Computed values

| crystal | symmetry | system | theory | remark | direction-averaged surface stress (tensile positive) [N/m] |
|---|---|---|---|---|---|
| GdTi2O5 | Pbam | (101) surface, ending in Ti over GdO2, pattern: 2 of 2 that end so | r2SCAN+U | - | -0.3 |
| monoclinic Tb2Al3Si2 (11-2) | C2/m | outermost layer Si, subsurface Tb2Al3 | DFT-r2SCAN | - | 0.7 |
| orthorhombic Zr6O2N (001) | Pnnm | outermost layer Zr2O, subsurface Zr2N | DFT-r2SCAN | - | 1.5 |
| La6P2Se3S | C2/m | (11-2) surface, ending in La6P2Se3S over La6P2Se3S | r2SCAN+rVV10 | - | 1.1 |
| cubic CoPt3 (110) | Pm-3m | outermost layer half a plane of CoPt, subsurface 2 Pt | DFT-r2SCAN | - | 2.7 |
| Nb4CoP | P4/mcc | (100) surface, ending in half a plane of P over Nb | DFT-r2SCAN | - | 2.4 |
| monoclinic VP2 (20-1) | C2/m | outermost layer P, subsurface P and V | DFT-r2SCAN | - | -0.1 |
| monoclinic Ca3Ir2C (101) | C2/c | outermost layer Ca, subsurface Ir | DFT-r2SCAN | - | 1.2 |
| monoclinic TmP5 (10-2) | P2_1/m | outermost layer half a plane of P, subsurface TmP2 | DFT-r2SCAN | 4f levels left out | 0.3 |
| tetragonal SrAg2Ge2 (112) | I4/mmm | outermost layer Ge, subsurface SrAg2 | DFT-r2SCAN | - | 0.4 |
| tetragonal RbCaFe4As4 (001) | P4/mmm | outermost layer half a plane of Rb, subsurface As | DFT-r2SCAN | - | 0.0 |
| hexagonal Tb5Si3B (10-10) | P6_3/mcm | outermost layer Si, subsurface Tb | DFT-r2SCAN | - | 1.0 |
| triclinic In2SiS3 (01-1) | P-1 | outermost layer In, subsurface InS | r2SCAN+rVV10 | - | 0.0 |
| La5Ir4Sn10 | P4/mbm | (110) surface, ending in half a plane of La over 2 Sn | DFT-r2SCAN | - | 1.1 |
| Fe8Pt | I4/mmm | (310) surface, ending in 3 Fe over Fe2Pt | DFT-r2SCAN | - | 2.7 |
| triclinic Ba5Mo2N7 (111) | P-1 | outermost layer Ba, subsurface Ba, N, N, N, 2 Ba, BaN, N, N and Mo | DFT-r2SCAN | The ionisation energy lies outside the usual range, so it may be wrong | 0.6 |
| rhombohedral Ba3SrIrO6 (11-20) | R-3c | outermost layer 2 Ba, subsurface 2 O | DFT-r2SCAN | - | 0.7 |
| RhAsO4 | I41md | (100) surface, ending in O over RhAsO2 | DFT-r2SCAN | - | 0.9 |
| KErTe2 | R-3m | (10-11) surface, ending in half a plane of K over Te | r2SCAN+rVV10 | 4f levels left out | 0.4 |
| triclinic Ba2Ru7O18 (011) | P-1 | outermost layer O (out of 3 O), subsurface O, Ru, 2 O (out of 3 O) and Ru | DFT-r2SCAN | - | 0.1 |
| weberite-type Pr3NbO7 (001) | - | outermost layer half a plane of PrNb, subsurface 2 O | DFT-r2SCAN | 4f levels left out | 0.1 |
| orthorhombic Sc7GeS5 (001) | Cmcm | outermost layer half a plane of S, subsurface Sc, S and Sc | DFT-r2SCAN | - | 1.2 |
| hexagonal Zr5Al3C (10-10) | P6_3/mcm | outermost layer Al, subsurface Zr | DFT-r2SCAN | - | 2.2 |
| Ca3Pt4Si4 | Immm | (010) surface, ending in Ca3Pt4Si4 over Ca3Pt4Si4 | DFT-r2SCAN | - | 0.9 |